DFT results

CsC5 (cesium carbide) (C2/m) | r²SCAN+rVV10 | crystal density: 4.06 g/cc | decomposition energy (negative if stable): 40 meV atom⁻¹ | atomization energy per atom: 6.60 eV per atom | DOS at the Fermi level: 0.21 per eV per atom
AlN (aluminum nitride) (P6cc) | r2SCAN meta-GGA | crystal density: 2.65 g/cc | atomization energy per atom: 5.60 eV per atom [observed: AlN (P63mc): cohesive energy 5.76 eV per atom (heats of formation); AlN (hexagonal, P63mc): density 3.26 g/cm³ (theoretical)]
CoSe (cobalt selenide) (R3m) | DFT (PBEsol) | crystal density: 7.78 g/cc | decomposition energy (negative if stable): 69 meV atom⁻¹ | DOS at the Fermi level: 0.77 per eV per atom [observed: CoSe (B8, P63/mmc): density 7.647 g/cm³]
TlCa2VRe2O12 (C2/c) | r2SCAN meta-GGA | crystal density: 5.91 g/cc | atomization energy per atom: 5.65 eV per atom